Formula, Symmetry, Case, Method, Remark, Result
monoclinic hafnium oxide, P2_1/c, "N-N pair (NO–NO), 3-fold Hf-coordinated O site (mean distance 2.08 Å) and 3-fold Hf-coordinated O site (mean distance 2.08 Å), total magnetic moment 0 μB for q = 0 and 1 μB for q = -1, metastable configuration for q = -1", HSE06, it has rearranged away from the named sites; one charge is never the lowest (negative U), E(0/-1) - E_VBM 4.97 eV; E_CBM - E(0/-1) 0.75 eV
sinoite (disilicon dinitride oxide), -, "Co on the Si site (CoSi), spin magnetic moments of 5 and 4 μB in charge states 0 and -1, respectively", r2SCAN, this method missed its lab check, E(0/-1) - E_VBM 1.24 eV; E_CBM - E(0/-1) 4.39 eV
Zn7MgSe8, F-43m, "Rh on the Zn site (RhZn), ordered alloy, Wyckoff position 4b, coordinated by 4 Se at an average distance of 2.47 Å", r2SCAN with HSE06 band edges, less sure for a partly filled d or f shell; the host's gap may be too narrow, E(+1/0) - E_VBM 0.55 eV; E_CBM - E(+1/0) 1.94 eV; E(0/-1) - E_VBM 2.06 eV; E_CBM - E(0/-1) 0.43 eV
IGZO (InGaZnO4), P2/m, "Al-vacancy pair (AlGa–VGa), ordered cations, spin moment of 0 μB in the -1 charge state and 1 μB in the -2 charge state, with the -1 state in a metastable geometry", r2SCAN, one charge is never the lowest (negative U); a lower electronic state was found; less sure for a partly filled level; this method missed its lab check, E(-1/-2) - E_VBM 0.42 eV; E_CBM - E(-1/-2) 1.37 eV
beta-gallium oxide, -, "S-vacancy pair (SO–VGa), Ga site with 4 O neighbours at a mean 1.84 Å and O site with 3 Ga neighbours at a mean 1.87 Å, magnetic moment 0 μ_B at q = +3 and 1 μ_B at q = +2", r2SCAN, it has rearranged away from the named sites; the same atoms are lower as another defect; one charge is never the lowest (negative U); this method missed its lab check, E(+3/+2) - E_VBM 2.39 eV; E_CBM - E(+3/+2) 0.63 eV
hexagonal indium nitride, -, interstitial Au atom (Au_i), r2SCAN with HSE06 band edges + a hydrogenic model with r2SCAN's band mass, "an unsure finite-size correction; a lower state may be missing; spin-orbit coupling matters here, and is left out; less sure for a partly filled d or f shell; this method missed its lab check", E(+1/0) - E_VBM 0.67 eV; E_CBM - E(+1/0) 0.01 eV
ZB gallium arsenide, -, "Ga-vacancy pair (GaAs–VAs), ground-state structure at each charge state q", r2SCAN, -, "E(+1/0) - E_VBM 0.16 eV; pressure derivative of the (+1/0) level position above the valence-band maximum -186 meV/GPa; shift per unit pressure of the (+1/0) trap depth measured from the conduction band edge, EC − ET 297 meV/GPa"
hexagonal lanthanum oxide, -, "C on the La site (CLa), spin magnetic moments of 1 and 0 μB in charge states +2 and +1, respectively", HISS, the same atoms are lower as another defect; the host itself traps this carrier about as well; this method missed its lab check, E(+2/+1) - E_VBM 1.07 eV; E_CBM - E(+2/+1) 4.82 eV